Simulation summary

MgSc2Au4In(11-20) surface in R-3m, #166 (9.4 Å film) was studied in PET-OMAD-S (machine-learned potential), where its surface energy equals 1.09 J/m2.
AgInSeTe in Cc, #9 was studied in HSE06, where its lattice constant a equals 8.973 Å, its lattice constant b equals 8.978 Å, its lattice constant c equals 7.570 Å, its density equals 5.731 g/cm³, its mean distance to the nearest neighbour equals 2.677 Å and its β of the conventional cell equals 125.3 °.
Within PBEsol, RbKMnF6 in F-43m, #216 is found to have a largest spin moment on one atom of 2.488 μB.
Within HSE06, BaMgAu2(11-20) surface in R-3m, #166 (14.1 Å film) is found to have a density of states within about 0.2 eV of the Fermi level of 0.459 states/eV per atom.
Ti6Co5Cu(001) surface in Immm, #71 (18.8 Å film) was studied in r²SCAN (remark: doubtful), where its work function equals 4.18 eV.
Within r2SCAN+rVV10, the point defect Si(O) (next to 1 Sn) in K2NiF4-type Ba2SnO4 (1 in 20) is found to have a net spin moment of the cell of 2 μB and a largest spin moment on one atom of 0.747 μB.
Ru3Ga2Al(100) surface in Cmmm, #65 (4.2 Å film) was studied in PET-OMAD-S (machine-learned potential), where its surface energy equals 2.03 J/m2.
An isolated sheet of InSe3 in P1, #1 (2 layers) was studied in HISS (remark: doubtful), where its electron affinity equals 3.78 eV.